Computed values

Within LDA, SrHfO3 perovskite ((110)-oriented film under +2% biaxial strain, Pnma phase, pseudocubic axes with a ≤ b) (remark: not checked against measurements) is found to have an a of 4.041 Å, a lattice parameter b of 4.041 Å, a unit cell parameter c of 4.117 Å, a Vf.u. of 67.17 Å3, a mean interoctahedral B–X–B bond angle of 156.1 deg and a maximum deviation of the cell angles from 90° of 2.2 deg. Within r²SCAN+rVV10, (Zn, Hf) co-doped layered hexagonal AlN with 16.7% Zn and 16.7% Hf on the cation sites, layers held flat (zero external stress, random alloy modelled by one Al32Zn8Hf8N48 SQS) (remark: not checked against measurements) is found to have a lattice constant a of 3.386 Å and a c lattice parameter of 4.335 Å. Within r²SCAN+rVV10, a rock-salt MgO supercell with 12 of its 16 Mg atoms replaced by Be (lowest-energy configuration found, zero stress, space group I4132, pseudocubic axes with a ≤ b ≤ c) (remark: not checked against measurements; the rock-salt cell is probably only metastable; the structure is a saddle, not a minimum) is found to have an a of 3.781 Å, a lattice parameter b of 3.781 Å, a unit cell parameter c of 3.781 Å and a Vf.u. of 13.51 Å3. SiO2 (P3121) (α-quartz structure) was studied in RPBE, where its a equals 5.098 Å and its unit-cell parameter c equals 5.579 Å.